Computed values

V2W2O11 (P-1)
functional: r²SCAN
B0: 81 GPa

trigonal CuPSZr (P3m1)
functional: r²SCAN
B0: 107 GPa

NaNbO3 (Pc)
functional: PBEsol
B0: 106 GPa
measured: NaNbO3 (Pbcm): bulk modulus 157.5 GPa (298 K)

trigonal Cs2Ir2PtTe6 (P-31m)
functional: r2SCAN+rVV10
B0: 41 GPa

NiCrTiS4 (Imma)
functional: r²SCAN
B0: 88 GPa

monoclinic BaCs2O8W2 (C2/c)
functional: r²SCAN
B0: 34 GPa

cubic AgLi2Sb (F-43m)
functional: r²SCAN
B0: 50 GPa

tetragonal Nd2O5PdPt (P42/m)
functional: r²SCAN
B0: 156 GPa

W2Mn (I4/mmm)
functional: r²SCAN
B0: 203 GPa

monoclinic GePbSn2Te4 (Cm)
functional: r2SCAN+rVV10
B0: 35 GPa

tetragonal Ta3Te2 (I4/mmm)
functional: r2SCAN+rVV10
B0: 69 GPa

monoclinic Cu2HfTe3 (C2/m)
functional: r2SCAN+rVV10
B0: 53 GPa

trigonal BaLa4O15Ti4 (P-3)
functional: r²SCAN
B0: 144 GPa

epsilon1-Cu3Ge (Pmmn)
functional: PBEsol
B0: 149 GPa

tetragonal BiHfPt2ScSn (P-4m2)
functional: r²SCAN
B0: 127 GPa

orthorhombic S2Se6 (Fddd)
functional: r²SCAN
B0: 6 GPa

hexagonal AuGaO2 (P63/mmc)
functional: r2SCAN+rVV10
B0: 185 GPa

tetragonal GaGeLiSe4 (I-4)
functional: r2SCAN+rVV10
B0: 32 GPa

triclinic NiO5Zn4 (P1)
functional: r2SCAN+U
B0: 147 GPa

trigonal PtS4Se4Sn3 (P-3m1)
functional: r2SCAN+rVV10
B0: 37 GPa

monoclinic Cd2HgSb4Zn (P21)
functional: r²SCAN
B0: 45 GPa

TbYSe2 (R-3m)
functional: r²SCAN
B0: 86 GPa

hexagonal PdSnTi (P63mc)
functional: r²SCAN
B0: 130 GPa

monoclinic C2MoTi (C2/m)
functional: r²SCAN
B0: 288 GPa